Calculated properties

## β-VAgO3 (Cm), W dopant on a vanadium site, 2a position, fractional coordinates 0.42, 0, 0.64, equilibrated with the crystal's decomposition phases
r2SCAN with HSE06 band edges results
remark: further charges may be stable
energy of formation for net charge +1 with the electron chemical potential at the VBM: -1.20 eV
energy of formation for net charge 0 with the electron chemical potential at the VBM: 1.17 eV

## IrSrGe2 (Cmcm)
r2SCAN results
magnitude of C_Q(Ir): 133 MHz
highest-frequency Ir NQR line: 75.2 MHz

## TaSr6O8 (Fm-3m)
r2SCAN results
E_hull: 61 meV/atom
cohesion energy: 5.76 eV/atom
SOC-corrected formation energy: -2.997 eV/atom

## AgSr3 (P4/mmm)
r2SCAN results
bare plasma frequency ω_pl: 2.77 eV
Fermi-surface rms average of v_F: 4.84 ×10⁵ m/s
figure of merit ρ_0λ: 33.2 ×10⁻¹⁶ Ω m²
ħω_p,min: 1.89 eV
ħω_p (max): 3.12 eV
ρ × λ (best axis): 27.1 ×10⁻¹⁶ Ω m²